Simulation summary

r2SCAN-D4//PBE0-D3(BJ) predicts that the gas-phase reaction BiH2(NEt2) → BiH3 + EtN=CHMe (remark: not checked against measurements) has a molar enthalpy of reaction, Δ_rH_m, at 298 K of 41.2 kJ mol⁻¹.
B2GP-PLYP-D3(BJ)//ωB97X-D3(BJ) gives the gas-phase dissociative ionization e⁻ + Ru(CO)3(NCMe) → Ru(CO)3 + MeCN⁺ + 2 e⁻ (NCMe: acetonitrile) (remark: not checked against measurements) an E_th (thermochemical, 0 K) of 13.64 eV.
B2GP-PLYP-D3(BJ)//ωB97X-D3(BJ) gives the gas-phase electron-impact dissociative ionization e + CHF2CN → CHFCN⁺ + F + 2e (parent molecule: difluoroacetonitrile) (remark: this method's mean absolute error is over its lab check's limit) an E_th (thermochemical, 0 K) of 14.27 eV.
DD-r2SCAN gives the oxygen-fluorine pair (O_i–F_i) in 4H-carborundum (lowest-energy configuration for each charge state) (remark: not checked against measurements) a min eig(P_ij), elastic dipole tensor, q = +1, E_F − E_VBM = 0 (positive for expansion) of 15.9 eV, an elastic dipole tensor, middle principal component, q = +1, E_F at VBM, positive if the defect expands the lattice of 19.9 eV and a maximum eigenvalue of the elastic dipole tensor P_ij for q = +1 and E_F = E_VBM (positive = expansive) of 36.5 eV.
rev-vdW-DF2 gives Ti(NMe2)4 adsorbed on bare W(110) (associative (non-dissociative) adsorption at 0.88 nm⁻²) (remark: the same calculation in r2SCAN+rVV10 missed its lab check; at best metastable, as a reacted form is lower in r2SCAN+rVV10) an adsorption energy, defined as E(adsorbate/surface) − E(surface) − E(free adsorbate) of -3.33 eV.
RPBE predicts that H2S adsorbed on bare Ti(0001) (coverage 0.84 per nm², intact) (remark: the same calculation in r2SCAN+rVV10 missed its lab check; the slab's magnetism is unchecked; at best metastable, as a reacted form is lower in r2SCAN+rVV10) has an adsorption energy, defined as E(adsorbate/surface) − E(surface) − E(free adsorbate) of -0.57 eV.
ωB97M-V/SMD//B3LYP-D4 predicts that the aqueous cleavage of the Si-C bond of SiF3-CH3 (a cluster model of a low-k organosilicate) by water (4 further explicit waters, in pure water, an alternative to the lowest path found, associative path) (remark: this method missed its lab check) has a Gibbs energy of activation at 25 °C taken as the largest increase from the reactants or any preceding minimum of 154.5 kJ mol⁻¹.
DFT (r2SCAN) predicts that an O atom (bonded to 2 In, 1 Ga and 1 Zn; 3.20 Å from the defect) at interstitial H (charge -1; as a hydroxyl; nearest metals Zn at 2.3 Å, Zn at 2.4 Å, In at 2.7 Å, In at 2.7 Å and In at 3.1 Å) in amorphous In-Ga-Zn oxide (In:Ga:Zn = 5:1:6) (remark: such values missed their lab check; a learned potential made the glass; metals trap two of the electrons, and in HSE06 such forms are almost never as stable as charge +1; includes a lasting rearrangement of the glass; the sign means little, as η is near 1) has a C_Q (e²qQ/h) of ¹⁷O of -2.70 MHz and an asymmetry η_Q of the quadrupole coupling tensor of 0.93.
harmonic transition-state theory on optB88-vdW//rev-vdW-DF2 gives MoOCl4* dissociation to MoOCl3* + Cl* at the (110) surface of molybdenum (remark: the same calculation in rev-vdW-DF2 missed its lab check on barriers; the saddle has no imaginary mode on a rigid slab; it probably has a faster way to split; the saddle is mainly another motion than the bond's breaking) a log10 of the forward rate constant in s⁻¹ at 200 °C of 12.3, a log10 of the forward rate constant in s⁻¹ at 300 °C of 12.3, a log10 of the forward rate constant in s⁻¹ at 400 °C of 12.3, a log10 k_b (s⁻¹ per site, unit coverages) at 300 °C of 3.3 and a base-10 logarithm of the reactive sticking coefficient at 300 °C of 0.0.
DFT (LDA) gives layered hexagonal (held flat) GaN with Zn on 4.17% of the cation sites and Nb on 2.08% of the cation sites (stress-free, one quasi-random Ga45Zn2NbN48 cell) (remark: not checked against measurements) a unit-cell edge length a of 3.284 Å and a c-axis lattice constant of 4.687 Å.
r2SCAN + T-matrix and Boltzmann transport gives substitutional erbium (ErSi) in diamond cubic elemental silicon [Fd-3m, cubic] (off-centre Er configuration, q = +1, n_def = 1 × 10^20 cm^-3, phonon–electron scattering omitted) (remark: this method missed its lab check on dopants that give free carriers; rough, as its electronic state depends on the k-points; sensitive to a small gap between the defect's levels) a κ_L reduction at room temperature of 73 % and a 300 K thermal resistivity rise due to defects of 16 m K/kW.
harmonic transition-state theory on r2SCAN+rVV10//rev-vdW-DF2 predicts that the reaction Al(C2H5)3* → Al(C2H5)2* + C2H5* on Al-terminated θ-CuAl2(001) precovered with 1.1 dmap per nm² (1.83 nm² cell, dmap: 1-dimethylamino-2-propoxide) (remark: the same calculation in rev-vdW-DF2 missed its lab check on clean surfaces' barriers; it may split as it lands; the saddle has no imaginary mode on a rigid slab; the saddle is mainly another motion than the bond's breaking; may be too fast, as any rise to the separated fragments isn't counted) has a log10 of the forward rate constant in s⁻¹ at 200 °C of 10.3, a log10 of the forward rate constant in s⁻¹ at 300 °C of 10.6 and a log10 of the forward rate constant in s⁻¹ at 400 °C of 10.8.
transition-state theory on r2SCAN+rVV10 predicts that (2,4-dimethylpentadienyl)(ethylcyclopentadienyl)ruthenium adsorbed on a full inhibitor layer of bis(dimethylamino)dimethylsilane (bound by SiMe2(NMe2)2 + H* → SiC4H12N* + C2H7N; 0.7 per nm²) on amorphous SiO2 with a methylated surface, used as a model of SiOCH, having 2.8 Si-CH3 and 1.4 OH per square nanometer (supercell area of 1.45 nm²) (remark: not checked against measurements; one patch of a glass that a learned potential made; the slab may have a lower form; with estimated vibrations) has an Arrhenius activation energy E_a,des for desorption of the intact molecule, T = 250 °C of 0.62 eV, a log₁₀ of the Arrhenius prefactor for desorption of the intact molecule, in s⁻¹, at 250 °C of 18.9, a log10 of the molecular desorption rate constant in s⁻¹ at 150 °C of 11.5 and a log10 of the molecular desorption rate constant in s⁻¹ at 250 °C of 12.9.
harmonic transition-state theory on RPBE//rev-vdW-DF2 predicts that the reaction Ir(hfac)* + O* → Ir(CF3C(O)CC(CF3)O)* + OH* on Ir(111) (hfac: hexafluoroacetylacetonate) (remark: the barrier may be too low, as DFT didn't follow the whole path) has a log₁₀(k_1/s⁻¹), forward step, per site with θ = 1 for each adsorbed reactant, T = 200 °C of -17.3, a log₁₀(k_1/s⁻¹), forward step, per site with θ = 1 for each adsorbed reactant, T = 300 °C of -12.1, a log₁₀(k_1/s⁻¹), forward step, per site with θ = 1 for each adsorbed reactant, T = 400 °C of -8.4 and a log10 k_b (s⁻¹ per site, unit coverages) at 300 °C of 2.0.
transition-state theory on ωB97M-V//r2SCAN+rVV10 predicts that HfCl4 adsorbed on OH-covered m-HfO2(-111) (terminal hydroxyls: 2.3 nm⁻², bridging hydroxyls: 2.3 nm⁻²) (supercell area of 1.31 nm²) (remark: not checked against measurements) has an Arrhenius activation energy E_a,des for desorption of the intact molecule, T = 250 °C of 3.09 eV, a log10 of the molecular desorption rate constant in s⁻¹ at 150 °C of -19.1, a log10 of the molecular desorption rate constant in s⁻¹ at 250 °C of -12.0, a log10 of the molecular desorption rate constant in s⁻¹ at 350 °C of -7.3 and a log10 of the molecular desorption rate constant in s⁻¹ at 450 °C of -3.9.
ωB97M-V//ωB97X-D3(BJ) gives the gas-phase dissociative ionization e⁻ + Cu(acac)(N2) → Cu(N2) + acac⁺ (rearranged) + 2 e⁻ (acac: acetylacetonato) (remark: not checked against measurements; a ligand is only loosely held, with no true bond) an E_th (thermochemical, 0 K) of 12.34 eV.